Calculated properties

With HSE06, we obtain for zircon-type ThGeO₄ a calculated Eg (direct) of 5.99 eV.
With HSE06, we obtain for K2S3 (Cmc21) a calculated Eg (direct) of 2.41 eV.
Calculations on AgAuH₂S₂ (P2/c, #13) with HSE06 yield a calculated Eg (direct) of 3.35 eV.
With HSE06, we obtain for Th₃N₄ (thorium nitride) (R-3m, #166) a calculated Eg (direct) of 2.84 eV and a D_calc of 10.63 g cm⁻³. In experiments on Th3N4 (R-3m), the density is 10.5 g/cm³ (α).